First-principles data

isolated slab with 8 metal-atom layers built from bulk ferroelectric Pca21 HfO2 in the (011) orientation, polar c axis, 1 O replaced with F (2 F per O) on each face of a 37 Å² surface cell; r2SCAN on r2SCAN+rVV10 geometries (remark: not checked against measurements); bulk energy difference ΔE, parent phase minus monoclinic (P21/c) phase 61.7 meV per cation
a free-standing (010) film of 6 cation layers cut from non-polar orthorhombic (Pbcn) ZrO2, indexed on a 5.0 × 5.6 × 5.2 Å cell, bare; HSE06 on r2SCAN+rVV10 geometries (remark: not checked against measurements); bulk energy difference ΔE, parent phase minus monoclinic (P21/c) phase 112.1 meV per cation